| crystal | case | functional | remark | ZFS parameter D (spin-spin only) [MHz] | magnitude of the zero-field splitting parameter E (spin-spin contribution only) [MHz] |
|---|---|---|---|---|---|
| 4H-carborundum | Si-site Cd, 4H, charge state +1, S = 3/2, hexagonal Si site, approximately C_3v symmetry | PBEsol on HSE06 geometries | such values missed their lab check; not corrected for spin contamination; values under 150 MHz may be the supercell's | 102 | 0.00 |